First-principles data

Within EAM (force field), tetragonal Pt₅Au (space group P4/mmm) (+1.2% (001) biaxial strain) is found to have a strain energy per atom of 1.573 meV atom⁻¹ and an average in-plane normal stress (+ tensile, − compressive) of 1.094 GPa.
Within PET-OMat-S+D3(BJ) (machine-learned potential), RbLiSnCl6 (space group P312) (+0.8% biaxial strain in the (0001) plane) is found to have a strain energy per atom of 0.309 meV atom⁻¹ and an average in-plane normal stress (+ tensile, − compressive) of 0.210 GPa.
CrB-type YGe (space group Cmcm) (-3.6% uniaxial strain parallel to [100]) was studied in MS-B86bl (remark: doubtful), where its strain energy per atom equals 10.77 meV atom⁻¹.
Within MACE-MPA-0 (machine-learned potential), cubic Ba₂MnTeO₆ (space group Fm3̄m) (-1.5% (001) biaxial strain) (remark: not the ground state) is found to have a strain energy per atom of 3.852 meV atom⁻¹ and an average in-plane normal stress (+ tensile, − compressive) of -2.940 GPa.
Within GGA-PBEsol, kesterite Cu2ZnSnSe4 (space group I-4) (-1% biaxial strain in the (001) plane) is found to have a strain energy per atom of 1.029 meV atom⁻¹ and an average in-plane normal stress (+ tensile, − compressive) of -0.738 GPa.
NiAs-type BaO (space group P6₃/mmc) (+1% (101̄0) biaxial strain) was studied in vdW-DF2, where its strain energy per atom equals 1.533 meV atom⁻¹ and its average in-plane normal stress (+ tensile, − compressive) equals 1.213 GPa.
Within SevenNet-l3i5 (machine-learned potential), rhombohedral CoPtF₆ (space group R3̄) (+1.6% (101̄0) biaxial strain) is found to have a strain energy per atom of 1.354 meV atom⁻¹ and an average in-plane normal stress (+ tensile, − compressive) of 1.011 GPa.
trigonal Ti₆O (space group P3̄1m) (+2% (112̄0) biaxial strain) was studied in SevenNet-l3i5 (machine-learned potential), where its strain energy per atom equals 7.065 meV atom⁻¹ and its average in-plane normal stress (+ tensile, − compressive) equals 3.581 GPa.